{"formula": "Cs2KLuAs2", "sg": "Ibam", "xc": "HSE06 hybrid DFT", "calculated band gap [eV]": 1.80}
{"formula": "FeSiV6", "sg": "Pm-3, No. 200", "xc": "r2SCAN meta-GGA", "elastic constant (C11) [GPa]": 359, "elastic constant (C12) [GPa]": 109, "elastic constant (C44) [GPa]": 89.4}
{"formula": "F8Hg2PdTl", "sg": "P-1, No. 2", "xc": "r2SCAN meta-GGA", "hole mass (at 14° from [101]) [m_e]": 1.6, "hole mass (at 14° from [10−1]) [m_e]": 2.0, "hole mass (at 3° from the normal to the ac plane) [m_e]": 11}
{"formula": "Au3Ga4La2Ni", "sg": "P-4m2, No. 115", "xc": "r2SCAN meta-GGA", "reflectance (450 nm) [%]": 47, "reflectance (550 nm) [%]": 58, "reflectance (633 nm) [%]": 56, "reflectance (650 nm) [%]": 56}
{"formula": "Pt4Ag2Au5", "sg": "P-1", "xc": "r2SCAN meta-GGA", "mean Bader basin volume (Pt) [Å³]": 17.0, "mean Bader basin volume (Ag) [Å³]": 14.5, "mean Bader basin volume (Au) [Å³]": 17.0}
{"formula": "CuNiRh4", "sg": "P4/mmm, No. 123", "xc": "r2SCAN meta-GGA", "mean spins with what they induce (Ni) [μB]": 0.88}
{"formula": "Ca2Cl8InNa", "sg": "P2/m, No. 10", "xc": "r²SCAN+rVV10", "mean Bader charge (Na) [e]": 0.89, "mean Bader charge (Ca) [e]": 1.61, "mean Bader charge (In) [e]": 1.78, "mean Bader charge (Cl) [e]": -0.73}
{"formula": "CsNaSnO3", "sg": "Cmcm", "xc": "r2SCAN meta-GGA", "mean electron effective mass [m_e]": 0.40}